Simulation summary

At the DFT-HSE06 level, a Ge dangling bond bonded to two Si atoms and one Ge atom near the interface between SiO₂ and fully relaxed Si₀.₇₅Ge₀.₂₅(001) (0.9 Å into the Si0.75Ge0.25 from interface 1, total charge +1, reaction: Ge-H + H in a bond of the channel → bare Ge + H2) (remark: one path at one site in one model; this method missed its lab check) shows an activation energy of the forward reaction of 1.11 eV, an activation energy for the reverse reaction, Ea,r of 0.42 eV and a ΔE = E_final − E_initial of 0.69 eV.